compound	case	theory	remark	trap energy ET − EV for the 0/-2 transition, with respect to the a-Si₃N₄ valence band [eV]	trap depth below the conduction band of amorphous Si₃N₄, 0/-2 transition [eV]	trap energy ET − EV for the 0/-2 transition, with respect to the a-SiO₂ valence band [eV]	trap depth below the conduction band of amorphous SiO₂, 0/-2 transition [eV]
Si_i point defect near the SiO₂-on-Si₃N₄ interface	in a-Si₃N₄, 6.6 Å from interface 2, bonded to 4 N when q = +4 and to 1 H + 2 N + 1 Si when q = -2	HSE06	one site in one model; includes a wider rearrangement of the stack; the defect moves or rebonds away from this site; not converged with the cell's size; its depth differs with its charge; this method missed its lab check	3.31	1.14	5.65	1.83